[BEEF-vdW] TaMo3S7Se (space group P3m1, no. 156), As_{Se}, 1/4 substitution: density of states within about 0.4 eV of the Fermi level = 0.315 states/eV per atom
[HSE12] Sn5SSe4 (space group C2/m), (100) surface, 12.1 Å film (remark: doubtful: the cells may differ in a second way, such as a distortion that only some of them made, so their differences needn't come from the stated change): calculated smallest direct gap = 1.351 eV
[HSE06] YAgS2 (space group P-421m, no. 113): calculated widest gap near the Fermi level = 2.227 eV, calculated gap between filled and empty levels = 2.227 eV
[r2SCAN] RuIr3 (11-20) (space group R-3m, no. 166), d_slab = 4.0 Å: surface energy = 3.03 J/m²
[PET-MAD-S 1.6 (machine-learned potential)] hexagonal close-packed Ru, Mg_{Ru}, 1/36 substitution: substitution energy = 0.30 eV
[r2SCAN] YCo9Si2 (space group I41/amd, no. 141), Zn_{Si}, 1/4 substitution: lattice constant a = 9.649 Å, lattice constant c = 6.325 Å, mean distance from the doped site to its 10 nearest neighbours = 2.462 Å, change in volume per atom = 0.477 %
[r²SCAN+D3(BJ)] In3Te4 (space group R-3m, no. 166), S_{Te} (3-fold site), 1/16 substitution: density of states within about 0.4 eV of the Fermi level = 0.221 states/eV per atom
[HSE06] PtSi2 (space group Fm-3m, no. 225): density of states within about 0.4 eV of the Fermi level = 0.233 states/eV per atom
[HSE06] K2LiScCl6 (space group I4/m, no. 87), Ba_{K}, 1/10 substitution (remark: doubtful: the run may have ended in a false, metastable or unconverged electronic or spin state): substitution energy = -0.15 eV
[HSE06] mullite-type Bi2Fe4O9, S_{O} (site 3 of 4), 1/18 substitution (remark: not the ground state): substitution energy = 2.51 eV
[r²SCAN+SOC] TiAu4 (space group I4/m, no. 87): density of states within about 0.4 eV of the Fermi level = 0.689 states/eV per atom
[AM05] Ag2ZnGeTe4 (space group I-4, no. 82), vanadium atom occupying a Ge lattice site, 1/4 substitution: net spin moment of the cell = 1 μB, largest spin moment on one atom = 1.469 μB
[PBEsol] Sb5Se8 (space group F-43m): density of states within about 0.4 eV of the Fermi level = 0.251 states/eV per atom
[PBEsol] Hf4Zr3N8 (space group C2/m, no. 12), Sc_{Zr} (site 2 of 2), 1/6 substitution (remark: doubtful): substitution energy = -0.31 eV
[MACE-MPA-0 (machine-learned potential)] Ta5VMo4 (110) (space group P4/mmm, no. 123), d_slab = 9.0 Å: surface energy = 2.65 J/m²
[rVV10] Ir3Si (space group I4/mcm, no. 140) (remark: doubtful: the average over energy may be far from the value at the Fermi level itself, and can even change the other way): density of states within about 0.4 eV of the Fermi level = 0.600 states/eV per atom
[LDA] FePd3Cu (100) (space group Cmcm, no. 63), d_slab = 5.8 Å: density of states within about 0.2 eV of the Fermi level = 0.841 states/eV per atom, spin polarisation near the Fermi level = -69.52 %, largest spin moment on one atom = 3.409 μB
[r2SCAN] EuCuOSe (space group P4/nmm), (100) surface, 5.9 Å film: work function = 4.39 eV
[HSE06] Nb4AsP3 (space group Pm), Pb substituting for As (site 2 of 2), 1 in 4 (remark: doubtful: the cell isn't fully relaxed): calculated gap between filled and empty levels = 0.000 eV
[PBEsol] Ca2SnS4 (100) (space group Pbam, no. 55), d_slab = 17.6 Å: electron affinity = 5.00 eV
[WC] CrTaC2 (space group R-3m, no. 166), Mn_{Cr}, doped with 14.3% manganese: density of states within about 0.4 eV of the Fermi level = 0.546 states/eV per atom, spin polarisation near the Fermi level = 27.01 %, net spin moment of the cell = 11.16 μB, largest spin moment on one atom = 2.022 μB
[HSE06] CaIn2SnBi2 (space group Pmc21, no. 26): density of states within about 0.4 eV of the Fermi level = 0.370 states/eV per atom
[PET-OMat-S (machine-learned potential)] La6SbBi5 (space group C2/m, no. 12): lowest optical phonon at the zone centre (negative if imaginary) = 50.97 cm⁻¹
[PET-MAD-S 1.6 (machine-learned potential)] SnZn2Sb2 (space group I4cm, no. 108): lowest optical phonon at the zone centre (negative if imaginary) = -50.09 cm⁻¹
[PET-MAD-S 1.6 (machine-learned potential)] Pd3S2 (10-11) (space group R32, no. 155), d_slab = 8.7 Å: surface energy = 0.57 J/m²
[r²SCAN+rVV10] Rb2MnI6 (111) (space group Fm-3m, no. 225), d_slab = 19.2 Å: work function = 5.65 eV
[HSEsol+SOC] Ga3AlN4 (11-20) (space group R3m, no. 160), d_slab = 6.3 Å: calculated band gap = 2.99 eV; vs measured: Al0.25Ga0.75N (alloy): optical gap = 4.2 eV (film, nanostructure, 10 K, approximate absorption edge, waveguide layer in GaN quantum dot heterostructure, photoluminescence excitation)
[HSE06] Cs5HBr4 (space group I4/mmm, no. 139): formation energy = -1.59 eV per atom
[HSEsol] Mg2TiIn3S8 (space group R-3m, no. 166), neutral V_{S} (next to 3 In and 1 Mg), 28 atoms per supercell (remark: doubtful): calculated widest gap near the Fermi level = 1.453 eV
[SG4] rock-salt GaTe (space group Fm-3m) (remark: doubtful): density of states within about 0.4 eV of the Fermi level = 0.465 states/eV per atom
[LDA] Au3Sb2 (space group R-3m), (11-20) surface, 5.9 Å film: density of states within about 0.2 eV of the Fermi level = 0.499 states/eV per atom
[HLE17] MoIr2 (001) (space group I41/amd, no. 141), d_slab = 11.5 Å: density of states within about 0.2 eV of the Fermi level = 0.995 states/eV per atom